First-principles data

At the CHGNet 0.3.0+D3(BJ) (machine-learned potential) level, tetragonal BiOI (space group P4/nmm) shows a c44 of 7.01 GPa and a VRH Poisson's ratio of 0.365.
At the PBE level, Li₂TaAsO₆ (space group P4/m) shows a c44 of 90.36 GPa.